Calculated properties

At the DFT (PBE) level, fluorite-type strontium chloride (biaxially strained by +2% in the (001) plane) shows a lowest zone-centre optic mode frequency (negative when imaginary) of 114.4 cm⁻¹, a one-third of the trace of the high-frequency dielectric tensor of 2.838, a direction-averaged n(0) of 1.685 and a n$_{e}$ − n$_{o}$ of -0.005. Measurements on unstrained SrCl2 (Fm-3m) find a refractive index of 1.65 (at 589 nm). Measurements on unstrained SrCl2 (fluorite, Fm-3m) find an electronic permittivity of 2.7 (80 K).
According to DFT (PBEsol), hcp copper (space group P6$_{3}$/mmc) (6 GPa) has a lowest zone-centre optic mode frequency (negative when imaginary) of 118.6 cm⁻¹.
At the PBE+D3(BJ) level, VSeS (space group P$\bar{6}$m2) (at the lattice parameters of WSeS) shows a lowest zone-centre optic mode frequency (negative when imaginary) of 15.78 cm⁻¹.
According to MACE-MPA-0 (machine-learned potential), Au$_{5}$Rb (space group P6/mmm) has a lowest zone-centre optic mode frequency (negative when imaginary) of 51.32 cm⁻¹.
At the MACE-MPA-0 (machine-learned potential) level, Sr2CaTi2O7 (space group I4mm) shows a lowest zone-centre optic mode frequency (negative when imaginary) of -64.87 cm⁻¹.
According to DFT (r2SCAN), magnesium sulphide (space group P3m1) (biaxially strained by +1% in the (0001) plane) has a lowest zone-centre optic mode frequency (negative when imaginary) of 38.15 cm⁻¹, a one-third of the trace of the high-frequency dielectric tensor of 3.758, a direction-averaged n(0) of 1.938 and a n$_{e}$ − n$_{o}$ of 0.002. As measured, unstrained MgS (Fm-3m) has a refractive index of 2.271 (at 589 nm, 298 K). As measured, unstrained MgS (rock salt, Fm-3m) has an electronic permittivity of 5.1.
According to DFT (PBEsol), SnPb2Si3Ge6 (space group P31m) has a lowest zone-centre optic mode frequency (negative when imaginary) of 37.94 cm⁻¹.
According to DFT (PBE), CoRe$_{2}$Si (space group F$\bar{4}$3m) has a lowest zone-centre optic mode frequency (negative when imaginary) of 160.8 cm⁻¹.